DFT results

CuPt-ordered InGaAs2 (R3m) / DFT (r2SCAN) / mean atomic volume: 25.6 Å^3/atom
cubic BST50 (Fm3̄m) / DFT (PBEsol) / Voigt–Reuss–Hill shear modulus: 117.0 GPa / aggregate Young's modulus Y (VRH): 288.9 GPa / elastic stiffness c11: 329.9 GPa / elastic stiffness c12: 107.7 GPa / elastic stiffness c44: 121.0 GPa
hexagonal AlAu₂BC₂ (P6̄m2) / DFT (PBEsol) / calculated density: 10.27 g/cm3 / average nearest-neighbor distance: 2.126 angstrom / cell length a: 3.068 angstrom / unit cell dimension c: 9.045 angstrom / mean distance between the gold site and the 18 closest atoms: 2.938 angstrom
monoclinic NiS₂Se₂Ti₂ (Cm) / DFT (PBEsol) / mean atomic volume: 16.4 Å^3/atom
Ga8P3As5 (P2) / DFT (PBEsol) / effective mass of electrons: 0.06 m_e
tetragonal Au₂InZr₂ (P4/mbm) / DFT (PBE) / E_form: -0.50 eV per atom
trigonal MoSe₂Te₂W (P3m1), +0.75% biaxial strain in the (0001) plane / PBE+D3(BJ) / effective mass of electrons: 0.48 m_e
orthorhombic F₆KMnZn (Imma) / PBE+U / E_form: -2.81 eV per atom
cubic BaO₆PbTi₂ (Fm3̄m) / DFT (PBE) / calculated smallest valence-to-conduction band gap at the same k-point: 1.853 eV
RbKBrI (P4/mmm), +2.4% biaxial strain in the (001) plane / DFT (PBE) / cell length a: 5.131 angstrom / unit cell dimension c: 7.156 angstrom / calculated density: 2.920 g/cm3 / average nearest-neighbor distance: 3.578 angstrom / shortest Br nearest-neighbour distance: 3.578 angstrom / distance from Br to its farthest first-shell neighbor: 3.629 angstrom
CuBiAsCl (P3m1) / PBE+D3(BJ) / effective mass of electrons: 0.42 m_e
ordered Sn₀.₂₅Ge₀.₇₅Se, freestanding sheet, -1.6% biaxial strain in its plane / DFT (PBE) / calculated smallest valence-to-conduction band gap at the same k-point: 1.054 eV
cubic MgO₄Ti₂ (Fd3̄m), -2.4% biaxial strain in the (001) plane / PET-OMat-S (machine-learned potential) / total energy per atom referenced to zero strain: 8.039 meV per atom / average in-plane stress (tensile positive): -4.861 GPa
monoclinic AlAs₅Ga₇Sb₃ (Cm) / WC / E_form: -0.24 eV per atom
Sn2Si3CGe4 (Imm2) / DFT (r2SCAN) / mean atomic volume: 21.4 Å^3/atom
Ti4PtNi3Si4 (Pm) / DFT (r2SCAN) / E_form: -0.92 eV per atom
orthorhombic LaNaO₆Zr₂ (Imm2) / WC (remark: doubtful: it includes the strain energy of another functional's geometry) / ΔE (vs. Cm phase): -18.79 meV per atom
rhombohedral K₂NbO₆Ta (R3m), +0.75% biaxial strain in the (0001) plane / PET-OMat-S (machine-learned potential) / total energy per atom referenced to zero strain: 1.241 meV per atom / average in-plane stress (tensile positive): 1.949 GPa
ordered SnS₁.₅Se₀.₅, freestanding sheet / DFT (PBEsol) (remark: doubtful) / ionisation energy: 6.23 eV
NiPtF6 (R-3) / PET-OMat-S (machine-learned potential) / elastic stiffness c44: 42.84 GPa
cubic Ga₃Ir₄Si (Im3̄m) / PET-MAD-S 1.6 (machine-learned potential) / mean atomic volume: 13.6 Å^3/atom
trigonal ordered CdSe₀.₅Te₀.₅ (P3m1) / AM05 (remark: without LO-TO splitting) / highest Γ-point phonon frequency: 178 cm⁻¹
rhombohedral AlGa₂InSe₆ (R3), +1.6% biaxial strain in the (0001) plane, other dimensions held / optB88-vdW (remark: doubtful) / DOS near EF (about ±0.2 eV): 0.018 states/eV per atom
TiCo2PdSi8 (P4/mmm) / DFT (PBE) / calculated density: 4.723 g/cm3 / average nearest-neighbor distance: 2.355 angstrom / cell length a: 3.661 angstrom / unit cell dimension c: 13.04 angstrom / mean distance between the titanium site and the 8 closest atoms: 2.659 angstrom
cubic NbO₆SnSrTi (F4̄3m), +1.5% biaxial strain in the (001) plane, other dimensions held / WC / calculated Eg: 0.00 eV
KF (Fm-3m), -1% uniaxial strain along [001] / DFT (PBEsol) / lowest optical phonon frequency at Γ (imaginary shown as negative): 179.6 cm⁻¹ / average high-frequency dielectric constant: 2.024 / long-wavelength refractive index n∞ averaged over polarisation directions: 1.423 / birefringence (ne − no): 0.004 [expt.: unstrained KF (Fm-3m): electronic permittivity = 1.85; unstrained KF (cubic, Fm-3m): refractive index = 1.355 (single crystal, at 2000 nm, 298 K)]
tetragonal InLa₆Mg (P4/mmm) / DFT (r2SCAN) / E_form: -0.21 eV per atom
hexagonal SSeV (P6̄m2) / PBE+D3(BJ) / calculated density: 5.062 g/cm3 / average nearest-neighbor distance: 2.409 angstrom / cell length a: 3.210 angstrom / unit cell dimension c: 11.91 angstrom / mean distance between the vanadium site and the 6 closest atoms: 2.409 angstrom
germanium telluride, freestanding sheet, +1% biaxial strain in its plane / HSE03 / calculated Eg: 0.92 eV
hexagonal GaMnPt (P6₃/mmc), -0.8% biaxial strain in the (0001) plane / DFT (PBE) / DOS near EF (about ±0.2 eV): 0.525 states/eV per atom / electron spin polarization in an energy window around EF: -33.46 % / maximum local spin moment: 3.191 Bohr magnetons
tetragonal LuO₆Ti₂Y (P4/mmm) / DFT (PBE) / calculated density: 6.492 g/cm3 / average nearest-neighbor distance: 2.094 angstrom / cell length a: 3.877 angstrom / unit cell dimension c: 7.754 angstrom / mean distance between the titanium site and the 6 closest atoms: 1.939 angstrom
trigonal Ge₂SbScTe₅ (P3m1), -2% biaxial strain in the (0001) plane / hybrid DFT (HSE06) / calculated Eg: 0.64 eV